Relaxed structures from a DFT study of Ru (P63/mmc); in shear on (0001) along [2-1-10]

They can include metastable forms, forms that only their symmetry keeps from distorting, and reference structures, such as a clean host or a free molecule. Many lattices were held, and may come from another functional.

The crystal (Ru), relaxed in r2SCAN with its shear strain held at 1.4% and its other strains free:
{"group": "C2/c", "cell": {"a": 2.704, "b": 4.684, "c": 4.262, "beta": 90.8}, "sites": [["Ru", "4e", 0, 0.3334, 0.75]]}

The crystal (Ru), relaxed in r2SCAN with its shear strain held at 3.5% and its other strains free:
{"group": "C2/c", "cell": {"a": 2.704, "b": 4.684, "c": 4.267, "beta": 92.0}, "sites": [["Ru", "4e", 0, 0.3337, 0.75]]}

The crystal (Ru), relaxed in r2SCAN with its shear strain held at 7% and its other strains free:
{"group": "C2/c", "cell": {"a": 2.702, "b": 4.683, "c": 4.288, "beta": 93.99}, "sites": [["Ru", "4e", 0, 0.335, 0.75]]}

The crystal (Ru), relaxed in r2SCAN with its shear strain held at 10.5% and its other strains free:
{"group": "C2/c", "cell": {"a": 2.7, "b": 4.682, "c": 4.319, "beta": 95.94}, "sites": [["Ru", "4e", 0, 0.3373, 0.25]]}

The crystal (Ru), relaxed in r2SCAN with its shear strain held at 14% and its other strains free:
{"group": "C2/c", "cell": {"a": 2.698, "b": 4.679, "c": 4.36, "beta": 97.86}, "sites": [["Ru", "4e", 0, 0.3413, 0.75]]}

The crystal (Ru), relaxed in r2SCAN with its shear strain held at 17.5% and its other strains free:
{"group": "C2/c", "cell": {"a": 2.697, "b": 4.675, "c": 4.409, "beta": 99.74}, "sites": [["Ru", "4e", 0, 0.3466, 0.25]]}

The crystal (Ru), relaxed in r2SCAN with its shear strain held at 21% and its other strains free:
{"group": "C2/c", "cell": {"a": 2.696, "b": 4.666, "c": 4.464, "beta": 101.56}, "sites": [["Ru", "4e", 0, 0.3539, 0.25]]}

The crystal (Ru), relaxed in r2SCAN with its shear strain held at 19.25% and its other strains free:
{"group": "C2/c", "cell": {"a": 2.696, "b": 4.672, "c": 4.436, "beta": 100.65}, "sites": [["Ru", "4e", 0, 0.3499, 0.75]]}

The crystal (Ru), relaxed in r2SCAN with its shear strain held at 18.37% and its other strains free:
{"group": "C2/c", "cell": {"a": 2.696, "b": 4.673, "c": 4.422, "beta": 100.19}, "sites": [["Ru", "4e", 0, 0.3482, 0.75]]}

The crystal (Ru), relaxed in r2SCAN with its shear strain held at 15.88% and its other strains free:
{"group": "C2/c", "cell": {"a": 2.697, "b": 4.677, "c": 4.386, "beta": 98.87}, "sites": [["Ru", "4e", 0, 0.344, 0.25]]}

The crystal (Ru), relaxed in PBEsol with its shear strain held at 1.4% and its other strains free:
{"group": "C2/c", "cell": {"a": 2.692, "b": 4.662, "c": 4.248, "beta": 90.8}, "sites": [["Ru", "4e", 0, 0.3334, 0.25]]}

The crystal (Ru), relaxed in PBEsol with its shear strain held at 3.5% and its other strains free:
{"group": "C2/c", "cell": {"a": 2.691, "b": 4.662, "c": 4.254, "beta": 92.0}, "sites": [["Ru", "4e", 0, 0.3337, 0.25]]}

The crystal (Ru), relaxed in PBEsol with its shear strain held at 7% and its other strains free:
{"group": "C2/c", "cell": {"a": 2.689, "b": 4.662, "c": 4.274, "beta": 93.99}, "sites": [["Ru", "4e", 0, 0.335, 0.25]]}

The crystal (Ru), relaxed in PBEsol with its shear strain held at 10.5% and its other strains free:
{"group": "C2/c", "cell": {"a": 2.687, "b": 4.661, "c": 4.306, "beta": 95.94}, "sites": [["Ru", "4e", 0, 0.3374, 0.25]]}

The crystal (Ru), relaxed in PBEsol with its shear strain held at 14% and its other strains free:
{"group": "C2/c", "cell": {"a": 2.685, "b": 4.658, "c": 4.348, "beta": 97.86}, "sites": [["Ru", "4e", 0, 0.3413, 0.25]]}

The crystal (Ru), relaxed in PBEsol with its shear strain held at 17.5% and its other strains free:
{"group": "C2/c", "cell": {"a": 2.682, "b": 4.654, "c": 4.397, "beta": 99.73}, "sites": [["Ru", "4e", 0, 0.3466, 0.25]]}

The crystal (Ru), relaxed in PBEsol with its shear strain held at 21% and its other strains free:
{"group": "C2/c", "cell": {"a": 2.68, "b": 4.646, "c": 4.453, "beta": 101.55}, "sites": [["Ru", "4e", 0, 0.3537, 0.75]]}

The crystal (Ru), relaxed in PBEsol with its shear strain held at 19.25% and its other strains free:
{"group": "C2/c", "cell": {"a": 2.681, "b": 4.651, "c": 4.424, "beta": 100.65}, "sites": [["Ru", "4e", 0, 0.3498, 0.25]]}

The crystal (Ru), relaxed in PBEsol with its shear strain held at 18.37% and its other strains free:
{"group": "C2/c", "cell": {"a": 2.682, "b": 4.652, "c": 4.41, "beta": 100.19}, "sites": [["Ru", "4e", 0, 0.3482, 0.75]]}

The crystal (Ru), relaxed in PBEsol with its shear strain held at 15.92% and its other strains free:
{"group": "C2/c", "cell": {"a": 2.683, "b": 4.656, "c": 4.374, "beta": 98.89}, "sites": [["Ru", "4e", 0, 0.344, 0.75]]}

The crystal (Ru), relaxed in RPBE with its shear strain held at 1.4% and its other strains free:
{"group": "C2/c", "cell": {"a": 2.735, "b": 4.737, "c": 4.312, "beta": 90.8}, "sites": [["Ru", "4e", 0, 0.3334, 0.25]]}

The crystal (Ru), relaxed in RPBE with its shear strain held at 3.5% and its other strains free:
{"group": "C2/c", "cell": {"a": 2.734, "b": 4.737, "c": 4.318, "beta": 92.0}, "sites": [["Ru", "4e", 0, 0.3337, 0.75]]}

The crystal (Ru), relaxed in RPBE with its shear strain held at 7% and its other strains free:
{"group": "C2/c", "cell": {"a": 2.733, "b": 4.737, "c": 4.339, "beta": 93.99}, "sites": [["Ru", "4e", 0, 0.335, 0.25]]}

The crystal (Ru), relaxed in RPBE with its shear strain held at 10.5% and its other strains free:
{"group": "C2/c", "cell": {"a": 2.731, "b": 4.735, "c": 4.371, "beta": 95.94}, "sites": [["Ru", "4e", 0, 0.3374, 0.75]]}

The crystal (Ru), relaxed in RPBE with its shear strain held at 14% and its other strains free:
{"group": "C2/c", "cell": {"a": 2.729, "b": 4.733, "c": 4.414, "beta": 97.86}, "sites": [["Ru", "4e", 0, 0.3414, 0.25]]}

The crystal (Ru), relaxed in RPBE with its shear strain held at 17.5% and its other strains free:
{"group": "C2/c", "cell": {"a": 2.728, "b": 4.728, "c": 4.463, "beta": 99.73}, "sites": [["Ru", "4e", 0, 0.3468, 0.25]]}

The crystal (Ru), relaxed in RPBE with its shear strain held at 21% and its other strains free:
{"group": "C2/c", "cell": {"a": 2.727, "b": 4.72, "c": 4.52, "beta": 101.55}, "sites": [["Ru", "4e", 0, 0.3539, 0.25]]}

The crystal (Ru), relaxed in RPBE with its shear strain held at 19.25% and its other strains free:
{"group": "C2/c", "cell": {"a": 2.727, "b": 4.725, "c": 4.491, "beta": 100.65}, "sites": [["Ru", "4e", 0, 0.35, 0.75]]}

The crystal (Ru), relaxed in RPBE with its shear strain held at 18.37% and its other strains free:
{"group": "C2/c", "cell": {"a": 2.727, "b": 4.727, "c": 4.477, "beta": 100.19}, "sites": [["Ru", "4e", 0, 0.3483, 0.75]]}

The crystal (Ru), relaxed in RPBE with its shear strain held at 15.84% and its other strains free:
{"group": "C2/c", "cell": {"a": 2.728, "b": 4.73, "c": 4.439, "beta": 98.85}, "sites": [["Ru", "4e", 0, 0.344, 0.75]]}
